| Crystal | Symmetry | Theory | Computed widest gap near the Fermi level [eV] | Computed gap between filled and empty levels [eV] |
|---|---|---|---|---|
| SiC7 | P-43m | HSE06 hybrid DFT | 3.758 | 3.758 |